r2SCAN+rVV10 gives KCuZrS3 in Cmcm a static relative permittivity of 31.6.

r2SCAN, static, by perturbation theory predicts that tetragonal Li2HgSiTe4 in I-42m, No. 121 has a static Kurtz–Perry effective NLO coefficient dKP of 51.42 pm/V and a largest static nonlinear optical coefficient d for parallel polarisations of 70.26 pm/V.

DFT-r2SCAN predicts that trigonal IrO2 in P-3m1, No. 164 (remark: the magnetic order is undecided) has a net spin moment of 0.14 μB/atom.

DFT-r2SCAN predicts that tetragonal YbBeF4 in I4_1/a, No. 88 has a shear modulus of 41 GPa and a Young's modulus of elasticity of 107 GPa.